At the r2SCAN+U level, orthorhombic Fe<sub>2</sub>Cu<sub>4</sub>Y<sub>2</sub>Sr<sub>4</sub>O<sub>15</sub> in Fmmm, no. 69 shows a theoretical bandgap energy of 0.28 eV. At the DFT-HSE06 level, monoclinic Li<sub>2</sub>USn<sub>3</sub>Se<sub>6</sub> (lithium uranium tin selenide) in C2/m, no. 12 shows a theoretical bandgap energy of 1.29 eV. At the DFT-r2SCAN level, tetragonal Ni-Cu-Zn-Al compound NiCu<sub>4</sub>ZnAl<sub>2</sub> in P4/mmm, no. 123 shows a theoretical bandgap energy of 0.00 eV. According to DFT-HSE06, HgPdRh2O6 in Cmmm has a theoretical bandgap energy of 0.00 eV. According to DFT-HSE06, monoclinic Tl<sub>2</sub>MnCr<sub>2</sub>Te<sub>6</sub> (thallium manganese chromium telluride) in C2/m, no. 12 has a theoretical bandgap energy of 0.00 eV. According to DFT-r2SCAN, Au4In3Si in Pmm2 has a theoretical bandgap energy of 0.00 eV. According to r2SCAN+rVV10, orthorhombic RbUZrTe<sub>5</sub> (rubidium uranium zirconium telluride) in Pmma, no. 51 has a theoretical bandgap energy of 0.00 eV. At the DFT-HSE06 level, cubic PbSe (lead selenide) in Pm-3m, no. 221 shows a theoretical bandgap energy of 0.00 eV. Measurements on PbSe (cubic, Fm-3m) find a band gap of 0.27 eV (300 K). According to DFT-r2SCAN, monoclinic Ca<sub>3</sub>Y<sub>2</sub>NpN<sub>6</sub> (calcium yttrium neptunium nitride) in C2/m, no. 12 has a theoretical bandgap energy of 1.79 eV. According to DFT-HSE06, monoclinic CaBiF<sub>5</sub> (calcium bismuth fluoride) in P2<sub>1</sub>/c, no. 14 has a theoretical bandgap energy of 6.03 eV. According to DFT-HSE06, monoclinic GdRuO<sub>4</sub> (gadolinium ruthenium oxide) in C2/c, no. 15 has a theoretical bandgap energy of 2.20 eV. According to DFT-r2SCAN, orthorhombic Ag<sub>5</sub>SiS<sub>4</sub> in Pmmn, no. 59 has a theoretical bandgap energy of 0.00 eV.